Simulation summary

HSE06 (relaxed in HSE06) run on oxygen vacancy in amorphous mixed In–Si oxide, metal ratio In:Si = 5:1, average over sites (remark: a learned potential made the glass; not checked against measurements; the RPA puts such levels lower in energy; leaves out sites that trap nothing, so probably too deep for the whole film; some of its traps are shallow in r2SCAN, and may ionise in a larger cell) finished: (+2/0) transition level below the conduction band = -0.51 eV, +2/0 defect level depth below the conduction band edge (positive = below EC), after any hop to a lower-energy site in each charge state = -0.70 eV, EC − ε(+2/0), both charge states at one site = -0.35 eV